First-principles data

r²SCAN gives the (110) surface of IrRh3 in Pmmm (4.4 Å film) a work function Φ of 5.30 eV.
HSE predicts that the (010) surface of TiCo in Pnma (8.1 Å film) has a work function Φ of 4.40 eV.
GGA-PBEsol predicts that the (100) facet of RhLaBa2 in P4/nmm (t_film = 10.2 Å) has a work function Φ of 2.49 eV.
HSE predicts that the (010) facet of SrSb2 in P2_1/m (t_film = 13.0 Å) has a work function Φ of 3.64 eV.
LDA gives the (100) surface of Sn2MnTe4 in C2/m (13.5 Å film) a work function Φ of 4.53 eV.
r²SCAN predicts that the (110) facet of In3PtY4 in P4/mmm (t_film = 7.5 Å) has a work function Φ of 3.63 eV.
HSEsol gives a (0001) slab of Pd6La2P (~11 Å thick, indexed on the ordered crystal's axes, outermost Pd replaced by Cu) (remark: doubtful: this k-mesh is coarse for a metal) a work function Φ of 3.71 eV.
GGA-PBEsol predicts that the (110) facet of InPdCa2 in P4/mmm (t_film = 7.4 Å) has a work function Φ of 3.22 eV.
GGA-PBEsol predicts that the (11-20) facet of Al2Ag2Co in R3m (t_film = 5.6 Å) has a work function Φ of 4.14 eV.
r²SCAN predicts that the point defect As_Te (site 1 of 3) in a sheet of W2SeTe3 (1/18 substitution) (remark: doubtful) has a work function Φ of 4.81 eV.
r²SCAN gives the (010) surface of Ti3Ru in Immm (4.4 Å film) a work function Φ of 4.23 eV.
WC predicts that a (110) slab of LaMg8 (around 14 Å thick, {100} surface in the parent cubic setting, substitutional Cd on the outermost Mg sites) has a work function Φ of 3.50 eV.
optB88-vdW gives the (10-10) facet of NbTa2C3 in P-3m1 (t_film = 8.2 Å) a work function Φ of 4.13 eV.
LDA predicts that the (110) facet of Co3Zr2Si4 in Cmce (t_film = 9.6 Å) has a work function Φ of 4.63 eV.
EV93 predicts that a (11-20) slab of Cu2AuLa (~9 Å thick, indexed on the ordered crystal's axes, outermost Au replaced by Pt) has a work function Φ of 3.08 eV.
HSE predicts that the (11-20) facet of In2Au5Sb2 in P-3m1 (t_film = 4.1 Å) has a work function Φ of 4.74 eV.